Simulation summary

Q: What does SevenNet-0 (machine-learned potential) give for Ag2SrTe2 (space group C2/c)?
A: The E_form is -0.73 eV atom⁻¹.

Q: What does SCAN+rVV10 give for Au3FePt2 (space group Cm) (remark: doubtful: it includes the strain energy of another functional's geometry)?
A: The E_form is -0.04 eV atom⁻¹.

Task: estimate the PET-OMAD-S (machine-learned potential) result for ordered MgSe0.8Te0.2 (space group I4/m).
Answer: E_form -1.16 eV atom⁻¹

Task: estimate the DFT (PBEsol) result for ordered RbInSe0.5S1.5 (space group Pm).
Answer: E_form -0.88 eV atom⁻¹

Task: estimate the hybrid DFT (HSE06) result for Ba3NSn (space group P6_3/mmc) (remark: doubtful: it includes the strain energy of another functional's geometry).
Answer: E_form -0.58 eV atom⁻¹

Task: estimate the mBEEF result for Ag2BaGaSn (space group P4/nmm) (remark: doubtful: it includes the strain energy of another functional's geometry).
Answer: E_form -0.43 eV atom⁻¹

Task: estimate the DFT (PBEsol) result for ordered Ga0.2Al0.8P0.8As0.2 (space group Cm).
Answer: E_form -0.51 eV atom⁻¹

Task: estimate the DFT (LDA) result for GaKTe2 (space group I-42d).
Answer: E_form -0.66 eV atom⁻¹

Q: What does DFT (PBEsol) give for Ni4Ta3 (space group I4/mmm)?
A: The E_form is -0.29 eV atom⁻¹.

Q: What does r2SCAN+D3(BJ) give for In2Mg5Sr (space group Immm)?
A: The E_form is -0.22 eV atom⁻¹.

Task: estimate the SevenNet-0 (machine-learned potential) result for Ru2ScZr (space group Fm-3m).
Answer: E_form -0.66 eV atom⁻¹

Q: What does hybrid DFT (HSE06) give for AgAuScY (space group P4mm) (remark: doubtful: it includes the strain energy of another functional's geometry)?
A: The E_form is -0.60 eV atom⁻¹.

Q: What does hybrid DFT (HSE06) give for Au4Lu (space group I4/m) (remark: doubtful: it includes the strain energy of another functional's geometry)?
A: The E_form is -0.60 eV atom⁻¹.

Q: What does MACE-MPA-0 (machine-learned potential) give for Ag2Cu2EuGe4Sr (space group C222)?
A: The E_form is -0.35 eV atom⁻¹.

Q: What does DFT (PBEsol) give for YSc2Pd4Zn (space group R-3m)?
A: The E_form is -0.79 eV atom⁻¹.

Q: What does r2SCAN+D3(BJ) give for a free-standing 2D crystal of S3Se2TeZr3 (space group Cm) (1-layer)?
A: The E_form is -1.55 eV atom⁻¹.

Task: estimate the PET-MAD-S 1.6 (machine-learned potential) result for HgInPd10Se2 (space group I4/mmm).
Answer: E_form -0.33 eV atom⁻¹

Task: estimate the hybrid DFT (HSE06) result for NiRuScSi2 (space group I-4m2) (remark: doubtful: it includes the strain energy of another functional's geometry).
Answer: E_form -0.91 eV atom⁻¹

Q: What does DFT (PBEsol) give for AgMgPdZr (space group F-43m)?
A: The E_form is -0.41 eV atom⁻¹.

Q: What does hybrid DFT (HSE06) give for AlGa5N3Sb3 (space group Cm)?
A: The E_form is -0.10 eV atom⁻¹.

Q: What does TM give for IrRh2Pt (space group P4/mmm) (remark: doubtful: it includes the strain energy of another functional's geometry)?
A: The E_form is -0.04 eV atom⁻¹.

Task: estimate the MS-PBEl result for CuGe2Mg3Y3 (space group P-62m) (remark: doubtful: it includes the strain energy of another functional's geometry).
Answer: E_form -0.61 eV atom⁻¹

Task: estimate the hybrid DFT (HSE06) result for In3Se4 (space group P-43m).
Answer: E_form -0.54 eV atom⁻¹

Task: estimate the DFT (PBEsol) result for PtY6Zn5 (space group Cmmm).
Answer: E_form -0.51 eV atom⁻¹